Computed values

With SOGGA, we obtain for CuPt8 (I4/mmm) a volume of 14.5 Å³/atom.